According to HSE06-D3(BJ) on r2SCAN+rVV10 geometries, one N2 molecule on suspended single-layer hexagonal BN with a 10-atom vacancy of two fused hexagonal rings, each of the 8 rim atoms bearing one H (two-sided asymmetry of the relaxed defect, with one side defined as upper) (remark: r2SCAN+rVV10 missed its lab check on the few such cases measured; partly strain, at r2SCAN+rVV10's lattice constant) has a barrier to pass through the sheet from its deepest physisorption well of 0.42 eV.